Formula  Symmetry  Case  experiment  Functional  Remark  Result
Zn8Ge3SiO16  P-4m2  -  -  HSEsol  -  formation enthalpy -1.79 eV atom⁻¹
beta-zinc diphosphide  -  spin-unpolarized  ZnP2 (β, monoclinic, P21/c): density = 3.55 g/cm³  DFT-r2SCAN  -  mass per unit volume 3.60 g/cc; E_coh 3.08 eV atom⁻¹
Cr₇Ga₅O₁₇  No. 63  -  -  r²SCAN+U  -  formation enthalpy -2.19 eV atom⁻¹
WO3  I41md  -  WO3 (P21/c): smallest direct gap = 3.5 eV (direct optical gap, photoelectrochemical)  r²SCAN+U  -  computed minimum direct band gap 3.71 eV
ordered W₀.₅Mo₀.₅Te₂  No. 6  -  -  vdW-DF-cx  -  mean atomic volume 24.9 A^3/atom
Nb₂Ba₃O₆N  No. 139  -  -  DFT-r2SCAN  -  mean atomic volume 15.2 A^3/atom
CuGe₂N₃  No. 36  -  -  DFT-r2SCAN  -  mass per unit volume 6.17 g/cc; E_compound − E_competing phases 105 meV atom⁻¹; E_coh 4.33 eV atom⁻¹
MgFe5O9  P-1  -  -  DFT-HSE06  -  mean atomic volume 10.0 A^3/atom
Al₃CoTi₂  No. 25  -  -  DFT-r2SCAN  -  mean atomic volume 14.6 A^3/atom
ZnSi₄N₄  No. 14  -  -  DFT-r2SCAN  -  modulus of rigidity 57 GPa; Young's modulus E 140 GPa
In₃Ni₂(0001) surface  No. 164  spin-unpolarized  -  DFT-r2SCAN  -  γ_surf 1.21 J/m²
Lu2SeS2  Fddd  -  -  r²SCAN+rVV10  -  total magnetic moment per atom 0.00 μB per atom
monoclinic zinc metasilicate pyroxene  -  neutral missing oxygen atom, O-rich  -  DFT-r2SCAN  -  formation energy E_f 5.21 eV
GdCe₄Rb₇S₁₂  No. 10  -  -  r²SCAN+rVV10  -  formation enthalpy -1.97 eV atom⁻¹
L12 Ni₃Ge(111) surface  -  -  -  DFT-r2SCAN  on (111), nearest to Ni  H₂S dissociated-state energy with the fragments next to each other (r2SCAN meta-GGA) -1.81 eV
SnWO₄ (tin(II) tungstate)  No. 52  -  -  DFT-r2SCAN  -  E_ST (electron) 0.17 eV; self-trapped electron level depth 0.79 eV
Ge3Si37C40  Cm  -  -  r²SCAN+rVV10  -  K_0 227 GPa
ScRbTe₂O₈  No. 13  -  -  r²SCAN+rVV10  -  computed energy band gap 2.16 eV
Ga₂CaN₂  No. 166  -  -  DFT-r2SCAN  -  K_0 135 GPa
Sc5Se6S2  P21  -  -  DFT-r2SCAN  -  modulus of rigidity 25 GPa; Young's modulus E 64 GPa
Li5Mo7N12  Pm  -  -  DFT-r2SCAN  -  formation enthalpy -0.78 eV atom⁻¹
SnCoMn₂Ti₄(011̄5) surface  No. 166  -  -  DFT-r2SCAN  -  γ_surf 1.76 J/m²
Ba₆Ge₅N₂  No. 59  -  -  DFT-r2SCAN  -  formation enthalpy -0.74 eV atom⁻¹
Sc₅CN₄(001) surface  No. 87  -  -  DFT-r2SCAN  -  WF 4.15 eV